2H-AlN, calcium-for-aluminum substitution next to a silicon-for-aluminum substitution, charge +1, spin 1/2, about C1 symmetry, nucleus: Ca with 5 N at 2.17 to 2.88 Å, part of the defect, 2.22 Å from the atom with the most spin; PBEsol on HSE06 geometries; quadrupole coupling eQVzz/h of ⁴³Ca: -2.90 MHz; net spin on the atom (in its Voronoi cell): 0.047 electrons
cubic Y2O3 (space group Ia-3), Ca on Y's site next to Ca on Y's site, charge -1, spin 1/2, on the Y site with 6 O at a mean 2.28 Å and the Y site with 6 O at a mean 2.28 Å, about C1 symmetry, nucleus: Ca with 6 O at 2.24 to 2.63 Å, part of the defect, 2.63 Å from the atom with the most spin; DD-PBE0 on HSE06 geometries (remark: this charge is never the stable one); quadrupole coupling eQVzz/h of ⁴³Ca: -2.34 MHz; net spin on the atom (in its Voronoi cell): 0.003 electrons
monoclinic HfO2 (space group #14), calcium-for-hafnium substitution next to a tungsten-for-hafnium substitution, charge -1, spin 1/2, about C1 symmetry, nucleus: Ca with 7 O at 2.20 to 2.41 Å, part of the defect, 3.28 Å from the atom with the most spin; r²SCAN on HSE06 geometries; quadrupole coupling eQVzz/h of ⁴³Ca: -1.90 MHz; net spin on the atom (in its Voronoi cell): 0.001 electrons
alpha-GaN, beryllium-for-gallium substitution next to a calcium-for-gallium substitution, charge -1, spin 1/2, about C1 symmetry, nucleus: Ca with 4 N at 2.20 to 2.25 Å, part of the defect, 2.25 Å from the atom with the most spin; PBEsol on HSE06 geometries; quadrupole coupling eQVzz/h of ⁴³Ca: -1.82 MHz; net spin on the atom (in its Voronoi cell): 0.042 electrons
monoclinic Ga2O3, calcium-for-gallium substitution next to a chlorine-for-oxygen substitution, charge +1, spin 1/2, on the O site with 3 Ga at a mean 1.91 Å and the Ga site with 6 O at a mean 2.00 Å, about C1 symmetry, nucleus: Ca with 5 O at 2.11 to 2.36 Å and 1 Cl at 2.55 Å, part of the defect, 2.36 Å from the atom with the most spin; hybrid DFT (HSE06) (remark: the sign means little, as η is near 1); quadrupole coupling eQVzz/h of ⁴³Ca: -4.19 MHz; field-gradient asymmetry η: 0.94
corundum (Al2O3), calcium-for-aluminum substitution next to a hafnium-for-aluminum substitution, charge +1, spin 1/2, about C1 symmetry, nucleus: Ca with 6 O at 2.06 to 2.41 Å, part of the defect, 4.07 Å from the atom with the most spin; DD-PBE0 on HSE06 geometries; quadrupole coupling eQVzz/h of ⁴³Ca: -5.95 MHz; net spin on the atom (in its Voronoi cell): 0.015 electrons